| Formula | System | Functional | Remark | Difference in gas-referenced transition-state energy between the covered and clean surfaces (covered − clean) [eV] |
|---|---|---|---|---|
| adsorbed HCOOH splitting into adsorbed HCO and OH on Rh(211) predosed with 1.7 (EtCp) per nm² | in-plane cell area 1.78 nm² | r2SCAN+rVV10//rev-vdW-DF2 | the same calculation in rev-vdW-DF2 missed its lab check on clean surfaces' barriers; the slab's lower magnetic state isn't used; the clean surface's cell may differ in width | -0.06 |
| the reaction SiH3Cl* → SiH2Cl* + H* on Si-terminated tetragonal MoSi2(112) precovered with 6.5 Br per nm² | 1.24 nm² cell | optB88-vdW//rev-vdW-DF2 | the same calculation in rev-vdW-DF2 missed its lab check on clean surfaces' barriers; the layer has a lower arrangement that the search missed; the barrier may be too high, as the path starts above the reactants' lowest state; the surface itself rearranges; the layer rearranges into a higher form than its reference, and a lower one may exist; it binds differently on the clean surface | 0.63 |
| reaction Al(CH3CH(CH2)CH3)3* → Al(CH3CH(CH2)CH3)2* + CH3CH(CH2)CH3* on Al/Ni-terminated NiAl(110) precovered with 3.0 (EtCp) per nm² | in-plane cell area 1.64 nm² | rev-vdW-DF2 | this method missed its lab check on clean surfaces' barriers; only an estimate, as no saddle converged; it binds differently on the clean surface | 3.11 |
| reaction Ru(dmbd)(CO)3* → Ru(CO)3* + dmbd* on Ru(10-15) precovered with 1.2 dmbd per nm² | 1.69 nm² cell, dmbd: 2,3-dimethylbutadiene | optB88-vdW//rev-vdW-DF2 | the same calculation in rev-vdW-DF2 missed its lab check on clean surfaces' barriers; the clean surface was searched harder than the layer | 0.33 |
| reaction PtCl2(CO)2* + H* → PtCl(CO)2* + HCl* on Si-terminated PtSi(011) (axes b < a < c) precovered with 2.5 H per nm² | in-plane cell area 1.58 nm² | rev-vdW-DF2 | this method missed its lab check on clean surfaces' barriers; the barrier may be too high, as the path starts above the reactants' lowest state; the clean surface's value is doubtful | 0.02 |
| reaction Mo((CH3)3CN)2Cl2* → Mo((CH3)3CN)2Cl* + Cl* on Mo(110) precovered with 3.4 C2H5 per nm² | in-plane cell area 1.75 nm² | r2SCAN+rVV10//rev-vdW-DF2 | the same calculation in rev-vdW-DF2 missed its lab check on clean surfaces' barriers; the saddle has no imaginary mode on a rigid slab; the clean surface's value is doubtful | 1.61 |
| the reaction SiH4* → SiH3* + H* on Si-terminated TaSi2(10-12) precovered with 11.8 Si per nm² | 1.53 nm² cell | r2SCAN+rVV10//rev-vdW-DF2 | the same calculation in rev-vdW-DF2 missed its lab check on clean surfaces' barriers; it binds differently on the clean surface | 1.03 |
| reaction TiCpCl3* → TiCpCl2* + Cl* on Al-terminated Al3Ti(110) precovered with 2.9 CH3CH(CH2)CH3 per nm² | in-plane cell area 1.4 nm² | r2SCAN+rVV10//rev-vdW-DF2 | the same calculation in rev-vdW-DF2 missed its lab check on clean surfaces' barriers; the layer rearranges into a higher form than its reference, and a lower one may exist; the search may have missed a lower arrangement of the layer; it binds differently on the clean surface | -0.03 |
| decomposition of adsorbed SiHCl3 to adsorbed SiCl3 and adsorbed H on silicon-terminated C54 TiSi2(111) with 5.9 preadsorbed iodine atoms per square nanometer | in-plane cell area 1.36 nm² | optB88-vdW//rev-vdW-DF2 | the same calculation in rev-vdW-DF2 missed its lab check on clean surfaces' barriers; the layer has a lower arrangement that the search missed; the barrier may be too high, as the path starts above the reactants' lowest state; the surface itself rearranges; the layer rearranges into a higher form than its reference, and a lower one may exist; the clean surface's value is doubtful | 1.52 |
| step TaCl5* + Al* → TaCl4* + AlCl* on Al-terminated Al3Ta(110) at a pre-existing Al coverage of 17.2 per nm² | in-plane cell area 1.4 nm² | rev-vdW-DF2 | this method missed its lab check on clean surfaces' barriers | 0.77 |
| reaction Ni(iPr-dad)2* → Ni(iPr-dad)* + iPr-dad* on Ni/Si-terminated NiSi(111) precovered with 1.3 N(CH3)2 per nm² | 1.54 nm² cell, iPr-dad: 1,4-diisopropyl-1,4-diazabutadiene | optB88-vdW//rev-vdW-DF2 | the same calculation in rev-vdW-DF2 missed its lab check on clean surfaces' barriers; the barrier may be too high, as the path starts above the reactants' lowest state; the clean surface's value is doubtful; DFT didn't follow the whole path | 0.51 |
| HCN* → CH* + N* on Si-terminated tetragonal WSi2(112) with 12.1 N/nm² preadsorbed | in-plane cell area 1.24 nm² | r2SCAN+rVV10//rev-vdW-DF2 | the same calculation in rev-vdW-DF2 missed its lab check on clean surfaces' barriers; the layer has a lower arrangement that the search missed; the barrier may be too high, as the path starts above the reactants' lowest state; the saddle has no imaginary mode on a rigid slab; the surface itself rearranges; counts from the reactant's rearranged layer; the top may be too high, as its layer is in a higher form than the reactant's; may include a further rebuilding of the surface; a lower path, on which other bonds change too, may exist; the barrier may be too low, as DFT didn't follow the whole path | 0.25 |
| the reaction SiH3CH3* → SiH2CH3* + H* on Si-terminated NbSi2(10-12) precovered with 13.7 Si per nm² | 1.53 nm² cell | RPBE//rev-vdW-DF2 | the layer has a lower arrangement that the search missed; it binds differently on the clean surface | 1.14 |
| reaction Ni(CH2CHCH2)(Cp)* → Ni(CH2CHCH2)* + (Cp)* on Si-terminated NiSi2(111) precovered with 5.2 CH3 per nm² | in-plane cell area 1.15 nm² | r2SCAN+rVV10//rev-vdW-DF2 | the same calculation in rev-vdW-DF2 missed its lab check on clean surfaces' barriers; DFT didn't follow the whole path; the clean surface's value is doubtful; it binds differently on the clean surface | 1.15 |
| H2_ads → 2 H_ads on Ir(211) (preadsorbed acac, 2.2 nm⁻²) | 1.82 nm² cell, acac: acetylacetonate | rev-vdW-DF2 | this method missed its lab check on clean surfaces' barriers; the saddle is mainly another motion than the bond's breaking; the clean surface's value is doubtful; the clean surface's cell may differ in width | 0.05 |
| decomposition of surface-bound SiH3Cl to surface-bound SiH3 and Cl on Si-terminated CoSi2(111) bearing an Cl precoverage of 9.9 per nm² | in-plane cell area 1.12 nm² | rev-vdW-DF2 | this method missed its lab check on clean surfaces' barriers; the layer has a lower arrangement that the search missed; the saddle has no imaginary mode on a rigid slab; the layer rearranges into a higher form than its reference, and a lower one may exist; may include a further rebuilding of the surface; DFT didn't follow the whole path; it binds differently on the clean surface | 2.85 |